DFT results

the gas-phase protolysis Pt(CH2CHCH2)2 + CH3SH → Pt(CH2CHCH2)(CH3S) + CH3CHCH2 by r2SCAN-D4//ωB97X-D3(BJ) (remark: the same calculation in ωB97M-V missed its lab check on activation energies; the saddle lies below the separated products) => enthalpic barrier at 298 K from infinitely separated reactants along the singlet reaction path -19.9 kJ/mol
Nb(N(CH3)2)5(g) + CH3(g) → Nb(CH3NCH2)(N(CH3)2)4(g) + CH4(g) by PBE0-D3(BJ)//ωB97X-D3(BJ) (remark: the same calculation in ωB97M-V missed its lab check on activation energies) => activation enthalpy at 298 K relative to the separated reactants on the doublet surface 13.5 kJ/mol
gas-phase conversion of WOClI3 to WOI4 via protonolysis by HI with release of HCl by PBE0-D3(BJ)//ωB97X-D3(BJ) (remark: the same calculation in ωB97M-V missed its lab check on activation energies) => enthalpic barrier at 298 K from infinitely separated reactants along the singlet reaction path 29.8 kJ/mol
gas-phase conversion of Al(CH3)Cl2 to AlCl3 via protonolysis by HCl with release of CH4 by r2SCAN-D4//ωB97X-D3(BJ) (remark: the same calculation in ωB97M-V missed its lab check on activation energies) => enthalpic barrier at 298 K from infinitely separated reactants along the singlet reaction path -6.6 kJ/mol
the gas-phase silylation Sn(N(CH3)2)4 + SiH4 → Sn(N(CH3)2)3(SiH3) + HN(CH3)2 by PBE0-D3(BJ)//ωB97X-D3(BJ) (remark: not checked against measurements) => enthalpic barrier at 298 K from infinitely separated reactants along the singlet reaction path 89.5 kJ/mol
the gas-phase ligand exchange Sn(CH3)4 + Zn(C2H5)2 → Sn(C2H5)(CH3)3 + Zn(C2H5)(CH3) by PBE0-D3(BJ)//ωB97X-D3(BJ) (remark: not checked against measurements) => enthalpic barrier at 298 K from infinitely separated reactants along the singlet reaction path 123.7 kJ/mol
the gas-phase protolysis SiHI2OCH3 + CH3OH → SiI2(OCH3)2 + H2 by r2SCAN-D4//ωB97X-D3(BJ) (remark: the same calculation in ωB97M-V missed its lab check on activation energies) => enthalpic barrier at 298 K from infinitely separated reactants along the singlet reaction path 91.6 kJ/mol
gas-phase abstraction Ti(N(CH3)2)2Cl2 + SiH3 → Ti(N(CH3)2)2Cl + SiH3Cl by r2SCAN-D4//ωB97X-D3(BJ) (remark: the same calculation in ωB97M-V missed its lab check on activation energies; the saddle lies below the separated products) => activation enthalpy at 298 K relative to the separated reactants on the doublet surface 5.9 kJ/mol